We ran transition-state theory on optB88-vdW//r2SCAN+rVV10 (no better than guessing on published processes) on the initial uptake of MoCl5 after the inhibitor 3-hexyne (100 Pa; a full layer wherever it stays) on bare Ru(0001) versus amorphous SiO2 with 4.1 OH per nm² (precursor at 10 Pa) (remark: r2SCAN+rVV10 missed its lab check on sticking probabilities; first steps on ideal surfaces, not a film's selectivity; one patch of a glass that a learned potential made; the limits are for a further step that takes 1 s or no time; the slab has a lower form; this approach missed its lab check on selectivity; uptake on Ru(0001) is rough; uptake on SiO2 may be too low) and found that its lower bound on the orders of magnitude by which uptake is faster on Ru(0001) than on SiO$_{2}$ at 250 °C is -4.0, its lower bound on the orders of magnitude by which uptake is faster on Ru(0001) than on SiO$_{2}$ at 400 °C is -6.8, its lower bound on the orders of magnitude by which uptake is faster on Ru(0001) than on SiO$_{2}$ at 550 °C is -8.1, its upper bound on log10 of the uptake-rate ratio, Ru(0001) to SiO$_{2}$, at 250 °C is 0.0, its upper bound on log10 of the uptake-rate ratio, Ru(0001) to SiO$_{2}$, at 400 °C is -0.2 and its upper bound on log10 of the uptake-rate ratio, Ru(0001) to SiO$_{2}$, at 550 °C is -0.4.